DFT results

[r2SCAN+rVV10] Mg₂₅SnSe₂₇ (Imm2): net magnetic moment μ = 0.0 μ_B/atom
[r2SCAN+rVV10] In (Pm-3n): net magnetic moment μ = 0.0 μ_B/atom
[r2SCAN+rVV10] Bi₃SbS₆ (R-3m): net magnetic moment μ = 0.0 μ_B/atom
[r2SCAN] CsSc₃Th₂S₆ (P-3m1): net magnetic moment μ = 0.0 μ_B/atom
[r2SCAN] Ba₃Hf₂O₇ (I4/mmm): net magnetic moment μ = 0.0 μ_B/atom
[r2SCAN] TiPt12In3 (P4/mmm): net magnetic moment μ = 0.0 μ_B/atom
[r2SCAN] BaLaAlHfO6 (F-43m): net magnetic moment μ = 0.0 μ_B/atom
[r2SCAN+D4] HfTe₂ (P-3c1): net magnetic moment μ = 0.0 μ_B/atom
[r2SCAN+D4] V2O5 (P321): net magnetic moment μ = 0.0 μ_B/atom
[r2SCAN] Ni2GeSi (Pmmn): net magnetic moment μ = 0.0 μ_B/atom
[r2SCAN] AgVF6 (Ia-3): net magnetic moment μ = 0.0 μ_B/atom
[r2SCAN+rVV10] CsHf₂Ge₂S₂ (I4/mmm): net magnetic moment μ = 0.0 μ_B/atom
[r2SCAN] Ti₄N₅H (I4): net magnetic moment μ = 0.0 μ_B/atom
[r2SCAN] Li₂Pt₂Ti₂O₉ (P-1): net magnetic moment μ = 0.0 μ_B/atom
[r2SCAN+U] Cu₂V₂O₇ (P-1): net magnetic moment μ = 0.0 μ_B/atom
[r2SCAN+rVV10] CdBeTe₂ (Cc): net magnetic moment μ = 0.0 μ_B/atom